Simulation summary

La2YLu3O9 (P3m1), neutral Y vacancy, 60-atom cell | r2SCAN | maximum site-projected spin moment: 0.459 Bohr magnetons
monoclinic Hf$_{2}$TaS$_{4}$Se$_{2}$ (C2/m), 2D sheet, number of layers: 3 | r2SCAN+SOC | average DOS within approximately ±0.2 eV of the Fermi level: 0.335 states/eV per atom
ZnAl2O4 spinel (Fd-3m), Cd substituting for Zn, 1 in 8 | r2SCAN | lattice parameter along the a axis: 8.117 Å | ⟨d$_{NN}$⟩ (dopant site, 4-fold coordination): 2.080 Å | volumetric strain based on volume per atom: 1.430 %
orthorhombic calcium hexafluorozirconate (CaZrF$_{6}$) (Cmme) | r2SCAN | lattice parameter along the a axis: 7.502 Å | unit-cell parameter b: 10.55 Å | c-axis lattice parameter: 5.173 Å
Ru2CoCu2Al5 (P4mm) | r2SCAN | lattice parameter along the a axis: 2.968 Å | c-axis lattice parameter: 14.53 Å
Sr$_{2}$BiF$_{2}$, (101)-oriented film, approximately 8 Å thick, indexed in the unit cell of the ordered structure | r2SCAN (remark: doubtful) | work function φ: 2.10 eV
alpha-aluminum oxide, gold replacing aluminum, 1 out of 16 | PBEsol | substitutional energy: 10.27 eV
tetragonal RuRhNi$_{2}$ (I$\bar{4}$m2), (100) slab, film 5.4 angstroms in thickness | HSE12s | average DOS within approximately ±0.2 eV of the Fermi level: 0.846 states/eV per atom
tetragonal Ta$_{8}$W (I4/mmm), neutral antisite tungsten on the tantalum sublattice (14-fold site), W-rich limit, 27-atom supercell | HSE06 (remark: doubtful: it includes the strain energy of another functional's geometry) | defect formation enthalpy ΔH$_{f}$: -0.09 eV
Ba3Pd2Zn4 (C2/m), Ni substituting for Zn (next to 1 Pd and 2 Zn), 1 in 12 | BLYP | average DOS within approximately ±0.4 eV of the Fermi level: 0.573 states/eV per atom
tetragonal niobium oxide arsenate (NbAsO$_{5}$) (P4/n), (100) slab, film 6.6 angstroms in thickness | MS0 | computed direct band gap: 3.480 eV
monoclinic FePtSb$_{6}$ (C2/m), nickel replacing platinum, 1 out of 4 | PBEsol+DMFT | largest long-lived d-shell local moment in the paramagnetic state: 0.087 Bohr magnetons | highest instantaneous on-site magnetic moment of the d electrons: 1.600 Bohr magnetons